Simulation summary

formula, space group, case, functional, result
Fe2Mo, "P6_3/mmc, #194", "(10-10) facet, 4.0 Å thin film", HSEsol, density of states N(E) averaged over approximately EF ± 0.2 eV 0.516 states/eV per atom; spin polarization ratio near the Fermi energy -29.34 %; largest local magnetic moment (spin contribution) 3.361 μB
YZrCu2Ga2, "P-6m2, #187", "(11-20) facet, 8.5 Å thin film", optB88-vdW, density of states N(E) averaged over approximately EF ± 0.2 eV 0.947 states/eV per atom